- gaseous SiF2(NCO), name: difluoro(isocyanato)silicon: ωB97M-V without VV10//ωB97X-D3(BJ) dipole moment 1.02 D
- gaseous Rh(EtCp)(CO), name: carbonyl(ethylcyclopentadienyl)rhodium: ωB97M-V without VV10//ωB97X-D3(BJ) (remark: a ground state's spin is unsure) dipole moment 1.95 D